DFT results

Crystal & Symmetry & Functional & Remark & Result \\
\hline
ReAg & Pm-3m & PBE & doubtful: the cell is unstable against strain in DFT & elastic constant C11 140.8 GPa; elastic constant C12 259.1 GPa; elastic constant C44 181.4 GPa \\
Ag4AsF & R-3m & PET-MAD-S 1.6 (machine-learned potential) & - & elastic constant C11 106.8 GPa; elastic constant C12 83.09 GPa; elastic constant C13 43.49 GPa; elastic constant C33 168.1 GPa; elastic constant C44 -1.41 GPa \\
NaSr$_2$AsCl$_2$ & #187 & MACE-MPA-0 (machine-learned potential) & doubtful: the cell is unstable against strain in DFT & elastic constant C11 41.87 GPa; elastic constant C12 29.17 GPa; elastic constant C13 8.45 GPa; elastic constant C33 72.25 GPa; elastic constant C44 -2.20 GPa \\
InLiSe & P4/mmm & SevenNet-l3i5 (machine-learned potential) & - & elastic constant C11 36.19 GPa; elastic constant C12 15.96 GPa; elastic constant C13 14.73 GPa; elastic constant C33 86.45 GPa; elastic constant C44 -0.19 GPa \\
bcc Hf & - & LDA & doubtful: the cell is unstable against strain in DFT & elastic constant C11 102.1 GPa; elastic constant C12 128.8 GPa; elastic constant C44 52.23 GPa \\
Ti & #229 & revPBE & doubtful: the cell is unstable against strain in DFT & elastic constant C11 93.19 GPa; elastic constant C12 113.4 GPa \\
Mn$_2$AuZn & #123 & SevenNet-0 (machine-learned potential) & not the ground state & elastic constant C11 83.59 GPa; elastic constant C12 83.32 GPa; elastic constant C13 87.13 GPa; elastic constant C33 134.3 GPa; elastic constant C44 51.09 GPa \\
Cu & #139 & EAM (force field) & doubtful: it relaxed to a cell whose proportions differ from the given one's by over 8% & elastic constant C11 137.2 GPa; elastic constant C12 164.1 GPa; elastic constant C13 121.4 GPa; elastic constant C33 185.2 GPa; elastic constant C44 55.43 GPa \\